Simulation summary

Task: estimate the DD-PBE0 result for O2 as a molecular interstitial in an amorphous In2O3 matrix (site adjoining a void, optimized at q = 0 to O2 of spin multiplicity 3, one O with a 2.50 Å bond to In, the other with no M–O bond, ε_F at the CBM, chemical potential from O2 gas) (remark: a learned potential made the glass; not checked against measurements, and a related check on crystals missed; without dispersion; one site in one model).
Answer: E^f (q = 0) 1.33 eV and E^f (q = -1) -0.02 eV

Task: estimate the HSE06 on r²SCAN geometries result for an O atom (of a hydroxyl; neighbours Ga at 1.91 Å (which has 4 O), Ga at 1.95 Å (5 O); H at 1.016 Å; 1.02 Å from the defect) at interstitial H (charge +1; as a hydroxyl; nearest metals Ga at 2.3 Å, Ga at 2.5 Å, In at 2.7 Å, In at 3.1 Å and In at 3.3 Å) in amorphous In-Ga mixed oxide with a molar In-to-Ga ratio of 2:1 (remark: such values missed their lab check; a learned potential made the glass; includes a lasting rearrangement of the glass).
Answer: ¹⁷O QCC (C_Q) 5.26 MHz and asymmetry parameter η of the electric field gradient tensor 0.38

Q: What does HSE06 on r²SCAN+rVV10 geometries give for polar orthorhombic (Pca2_1) HfO2, La on 6.25% of cation sites, Y on 6.25% of cation sites, compensating O vacancies on 3.12% of O sites (no applied stress, one quasirandom Hf28La2Y2O62 supercell, lowest-energy route found for polarity inversion of 32 f.u., path unconstrained) (remark: not checked against measurements)?
A: The activation barrier for ferroelectric switching is 9.6 meV per formula unit.

Q: What does DD-PBE0 on r²SCAN geometries give for an extra Sb atom in amorphous Si3N4 (charge 0, mean over cells' lowest sites) (remark: not checked against measurements; a learned potential made the glass; the guest binds to a flaw of the glass in some cells)?
A: The incorporation energy relative to an isolated Sb atom is 0.97 eV.